Simulation summary

According to r2SCAN, bismuth diffusion along the Σ11 (113)[1-10] symmetric tilt grain boundary in face-centered cubic rhodium (remark: this method missed its lab check) has a Bi_Rh–V_Rh pair migration barrier along [1-10] of 1.72 eV and a Bi_Rh–V_Rh pair migration barrier along [33-2] of 2.41 eV.

According to PBEsol ΔSCF on r2SCAN+rVV10 geometries, a Si atom (bonded to 3 O and C) of intact adsorbed Si(nPr)(OMe)3 on Ru(0001)-(2×2) with 0.25 ML of O in hcp sites (at a coverage of 0.57/nm²) (remark: not checked against measurements) has a core-level Si 2p3/2 binding-energy shift (relative to Si bonded to 3 O and C in gaseous Si(nPr)(OMe)3, after adding the adsorbate-free surface's work function) of 0.31 eV.

According to ωB97M-V/SMD//B3LYP-D4, the breaking of the Si-O bond in a cluster model of SiO2, Si(OSiH3)F2-OSiH3, on reaction with H3PO4 in the aqueous phase (plus 6 explicit H2O, etchant conc. 1 M, proceeding associatively) (remark: this method missed its lab check) has a ΔE_el(separated reactants → reactant complex) of -42.8 kJ mol⁻¹, an E_el(TS1) − E_el(separated reactants) for Si–O bond formation with 2 H transfers of -28.9 kJ mol⁻¹, a relative electronic energy of the first intermediate (adduct, separated reactants = 0) of -53.6 kJ mol⁻¹, a relative electronic energy of TS2 (3 H transfers, separated reactants as zero) of -6.9 kJ mol⁻¹, an electronic energy ΔE of intermediate 2 (adduct) referenced to the free reactants of -14.1 kJ mol⁻¹ and a ΔE(TS3, Si–O cleavage) relative to isolated reactants of -16.2 kJ mol⁻¹.

At the HSE06 level, a germanium vacancy (V_Ge) in the vicinity of the Ge(001)-GeO2 interface (depth 5.1 Å in Ge (interface 1), site coordinated by 4 Ge) (remark: one site in one model) shows a total spin moment in charge state +1 of 1 Bohr magnetons, a minimum germanium–germanium separation across the vacancy in the +1 charge state of 3.05 Å and a maximum on-site spin moment from Hirshfeld partitioning, on Ge, charge state +1 of 0.36 Bohr magnetons.

According to LDA, a parallel bilayer of MgCl2 midway between AbC AbC and AbC BcA stacking (stacking notation starts at the bottom, capitals mark anions) (remark: not checked against measurements) has a ΔE_stack vs. AbC AbC of 8.82 meV per unit cell and a van der Waals gap (distance between facing atomic planes) of 3.082 Å.

According to r2SCAN with half a core hole, an O atom (neighbours Ga at 1.86 Å (which has 4 O), Ga at 1.90 Å (5 O), Ga at 1.99 Å (5 O)) in amorphous ternary oxide containing gallium and zinc in a mole ratio of 5 to 1 (quenched, defect-free, sample ID 5, 1 eV broadening applied, energy calibrant: measured ZnO peak) (remark: not checked against measurements; a learned potential made the glass) has an O K-edge σ_abs at peak 1 of 2 of 1.45 Mb and an oxygen K-edge photoabsorption cross section at peak 2 of 2 of 0.70 Mb.

According to r2SCAN, a Ga atom (bonded to 4 O; 2.79 Å from the defect) at interstitial H (charge +1; as a hydroxyl; nearest metals Zn at 2.4 Å, In at 2.5 Å, Zn at 2.7 Å, In at 2.8 Å and Ga at 2.8 Å) in a-In–Ga–Zn–O with cation ratio In:Ga:Zn = 3:1:2 (remark: not checked against measurements; a learned potential made the glass; without the cell's charged background, about 0.2 eV higher per unit of positive charge; with the core hole its sign may differ) has a ΔE_B(Ga 1s, initial state) with respect to the pristine-film Ga average of 0.09 eV and an initial-state chemical shift of the Ga 1s XPS binding energy from the same atom's defect-free value of 0.13 eV.

According to HSE06 ΔSCF on r2SCAN+rVV10 geometries, an O atom (bonded to C, and to Zn of the surface) of intact adsorbed HCOOH on fluorinated wurtzite ZnO(10-10) (F coverage 11.9 nm⁻²) (at a coverage of 0.75/nm²) (remark: not checked against measurements; the surface is metastable, as it has a lower form; at best metastable, as a reacted form is lower) has an O 1s BE shift (reference: O attached to C in HCOOH vapor) of 0.39 eV.

According to harmonic transition-state theory on r2SCAN+rVV10//rev-vdW-DF2, the reaction ScCp3* + H* → ScCp2* + CpH* on Sc/Si-terminated ScSi(010) (axes c < a < b) (remark: the same calculation in rev-vdW-DF2 missed its lab check on barriers; an adsorbate's ring lies on the surface, and has nearly left its metal; the barrier may be far too high, as the path may not begin at the reactant's lowest pose; only an estimate, as no saddle converged) has a base-10 logarithm of the per-site forward rate constant in s⁻¹ at 200 °C and unit coverages of 3.3, a base-10 logarithm of the per-site forward rate constant in s⁻¹ at 300 °C and unit coverages of 5.1 and a base-10 logarithm of the per-site forward rate constant in s⁻¹ at 400 °C and unit coverages of 6.4.

According to harmonic transition-state theory on RPBE//rev-vdW-DF2, the reaction Ni(Me-amd)2* → Ni(Me-amd)* + Me-amd* on Al/Ni-terminated NiAl(110) precovered with 12.2 Al per nm² (1.64 nm² cell, Me-amd: N,N'-dimethylacetamidinate) (remark: the barrier may be far too high, as the top wasn't joined to the reactant; no saddle, as the path falls straight to the products; may be too fast, as any rise to the separated fragments isn't counted; further bonds break past the saddle) has a log10 of the reactive sticking coefficient at 300 °C of 0.0.

According to BEEF-vdW on rescaled rev-vdW-DF2 geometries, I_Si defect 2.8 Å beneath the Si/Ti-terminated (131) surface of C54 TiSi2 (lattice parameters a < b < c) (remark: the same calculation in rev-vdW-DF2 missed its lab check on pure metals) has a formation energy of substitutional I on the Si site relative to HI(g) − 1/2 H2(g) and Si(s) of 2.63 eV and a segregation energy relative to the equivalent site 4.6 Å below the surface (negative if this site is favored) of 0.09 eV.

According to r2SCAN, an O atom (bonded to 4 Zn; 3.11 Å from the defect) at interstitial H (charge +1; as a hydroxyl; nearest metals Zn at 2.2 Å, Zn at 2.5 Å, In at 2.7 Å, In at 2.8 Å and Zn at 2.8 Å) in amorphous ternary oxide containing indium and zinc in a mole ratio of 1 to 3 (remark: not checked against measurements; a learned potential made the glass; without the cell's charged background, about 0.2 eV higher per unit of positive charge; with the core hole its sign may differ) has a ΔE_B(O 1s, initial state) with respect to the pristine-film O average of -0.02 eV and an initial-state chemical shift of the O 1s XPS binding energy from the same atom's defect-free value of -0.02 eV.

According to dielectric-dependent r2SCAN hybrid on r2SCAN geometries, O on C's site at the C core of the basal 90° Shockley partial in SiC in P63mc (4H polytype, Burgers vector 1/3⟨1-100⟩, line along ⟨11-20⟩, glide plane (0001), core structure: glide set, with the single-period reconstruction, one defect per 12.3 Å of line) (remark: the same calculation in r2SCAN missed its lab check in Si; the clean core has a lower form, which was corrected for) has an E_b to the dislocation (E_b > 0 attractive), E_F at midgap, q_core = 0, q_bulk = +2 of 3.33 eV.

According to r2SCAN+rVV10 on rev-vdW-DF2 geometries, an ordered monolayer of the alcohol C12H26O (R-OH → RO* + ½ H2, R = dodecyl) on bare (110)-oriented RuAl surface (grafting density 5.32 molecules/nm², 2 per simulation cell) (remark: this kind of calculation missed its lab check; r2SCAN+rVV10's magnetism here may be an artefact; such changes were mostly too negative) has a Φ_coated − Φ_uncoated of -2.22 eV.

According to RPBE//rev-vdW-DF2, Al(CH3CH(CH2)CH3)(hfac) adsorbed on Al/Cu-terminated θ-CuAl2(101) (hfac: hexafluoroacetylacetonate) (remark: the same calculation in rev-vdW-DF2 missed its lab check) has a formation energy relative to Al(s), CH4(g), H2O(g), HF(g) and H2(g) of 12.87 eV.

According to r2SCAN, a defect pair of a silicon substitutional on lanthanum and a silicon substitutional on lanthanum in hexagonal La2O3 (charge 0, C1 but nearly Cs symmetry, atom: the defect's Si with the longer distance to its nearest O, with 3 O and 1 La as neighbours) has an Einstein wavenumber ν̃_E in the stiffest direction with the remaining atoms held fixed of 490 cm-1, an Einstein-oscillator wavenumber ν̃_E for one atom vibrating along its second-stiffest axis in an otherwise rigid lattice of 471 cm-1 and a lowest vibrational wavenumber from the single-atom partial Hessian (all other atoms frozen) of 355 cm-1.

According to HSE06, interstitial O in monoclinic ZrO2 in P21/c (net spin 0 μB at charge 0 and 1 μB at charge -1) (remark: a lower electronic state was found; one charge is never the lowest (negative U); such energies were too low in their lab check) has a vertical photoionisation energy for electron release from charge state -1 of 5.27 eV.

At the rev-vdW-DF2 level, gaseous NbC13H31O5 in the saturated vapor over solid Nb2(OiPr)8(OMe)2 (hypothetical molecular crystal isostructural with the Ta analogue, space group P-1, 1 f.u. per primitive cell) (remark: this method missed its lab check on differences between like compounds; melting and decomposition are ignored; this method overstates metal-organics' vapor pressures, on average over tenfold; a very soft mode may overstate the entropy and pressure; this functional's sublimation energies depend on the pseudopotentials) shows a mole fraction in the saturated vapor at a total pressure of 1 Torr of 1.

According to HSE06, near-interfacial nitrogen vacancy in the Si3N4/Si(111) system (layer: amorphous Si3N4, distance from interface 1: 5.4 Å, bonded atoms: 3 Si) (remark: one site in one model; this method missed its lab check) has an isotropic 29Si hyperfine splitting constant of the atom bearing the most spin density, in the 0 charge state of -710.1 MHz.

According to LAK + Landauer transport, Sn at the Σ11 (332)[1-10] symmetric tilt grain boundary in bcc Mo (substituting for Mo, 1.07 solute atoms per nm²) (remark: the same calculation in r2SCAN missed its lab check on pure metals' clean boundaries; may not be converged) has a segregation-induced change in GB specific resistance of 0.006 fΩ m², a Sharvin-corrected specific resistance of 0.963 fΩ m², an electron reflection coefficient R (mean) of 52.7 % and a specific Landauer conductance (per unit area) of 0.5472 ×10¹⁵ S/m².

According to HSEsol, N on O's site next to interstitial H in Si2N2O in Cmc21 (in its lowest form at each charge) (remark: not checked against measurements) has an Ω_rel for q = +1 with E_F at the valence-band maximum of -1.3 Å³ and a ΔV_rel (q = +1, E_F = E_C) of 8.1 Å³.

At the r2SCAN+rVV10 level, a short-circuited TiN(111)/Hf0.5Zr0.5O2(001)/TiN(111) capacitor with a polar Pca2_1 film and N-terminated electrodes (8 cation planes thick, ordered alloy, rock-salt TiN strained to fit the film, abrupt single-domain model, polarization counted from cubic fluorite, with 1/2 H added for each outermost cation at its top interface, polarized away from the top interface, at the interface that the polarization points toward) (remark: not checked against measurements; an electrode reconstructed; the film reconstructed here) shows an out-of-plane separation Δz between the film's outermost cations and the electrode's terminating plane of 2.09 Å, a first-layer buckling of the electrode of 0.14 Å, a total Bader charge in the interface-side half of the electrode slab of -3.74 e/nm², an average net charge on the film's outermost oxygen atoms from Bader analysis of -1.26 e and a z(outermost O) − z(outermost cations) in the film (z pointing outward) of 0.46 Å.

According to transition-state theory on PBEsol with r2SCAN+rVV10's prefactor, a single Sb atom adsorbed at an A-type, square-microfaceted step of Zn(0001) (remark: the same calculation in r2SCAN+rVV10 missed its lab check on barriers) has a step-edge diffusion hop rate per path along the lower side of the step at 25 °C of 7100 s⁻¹, a step-edge diffusion hop rate per path along the lower side of the step at 100 °C of 380000 s⁻¹, a step-edge diffusion hop rate per path along the lower side of the step at 250 °C of 3.5e+07 s⁻¹ and a step-edge diffusion hop rate per path along the lower side of the step at 400 °C of 4.3e+08 s⁻¹.

According to PBEsol on HSE06 geometries, As on Ge's site next to a vacancy of Ge in diamond-cubic Ge in Fd-3m (at the measured lattice, charge -2, spin 1/2, about Cs symmetry, nucleus: Ge with 4 Ge at 2.46 to 2.53 Å, 2.53 Å from the atom with the most spin, mean of 2 alike) (remark: probably depends on the cell's size; sensitive to the k-mesh) has a spin-up minus spin-down electron count in the atom's Voronoi cell of 0.052 electrons.